DFT results

We ran r2SCAN ΔSCF on amorphous indium gallium zinc oxide with an atomic ratio of In:Ga:Zn = 1:4:1 (defect-free quenched configuration #8) (remark: such values missed their lab check; a learned potential made the glass) and found that its change in mean BE(O 1s) − mean BE(In 3d) vs. crystalline In2O3 is 0.25 eV, its shift in the mean binding-energy separation (O 1s minus Ga 2p) with respect to crystalline β-Ga2O3 is -0.18 eV and its change in mean BE(O 1s) − mean BE(Zn 2p) vs. crystalline ZnO is -0.16 eV.
When amorphous In-Ga oxide (In:Ga = 1:1) (defect-free, quenched sample 7) is calculated with HSE06 ΔSCF on r2SCAN geometries (remark: such values missed their lab check; a learned potential made the glass), the change in mean BE(O 1s) − mean BE(In 3d) vs. crystalline In2O3 is 0.10 eV and the shift in the mean binding-energy separation (O 1s minus Ga 2p) with respect to crystalline β-Ga2O3 is -0.33 eV.
We ran HSE06 ΔSCF on r2SCAN geometries on the amorphous oxide of In and Ga in the atomic ratio 1:2 (defect-free quenched configuration #6) (remark: such values missed their lab check; a learned potential made the glass) and found that its change in mean BE(O 1s) − mean BE(In 3d) vs. crystalline In2O3 is 0.30 eV and its shift in the mean binding-energy separation (O 1s minus Ga 2p) with respect to crystalline β-Ga2O3 is -0.16 eV.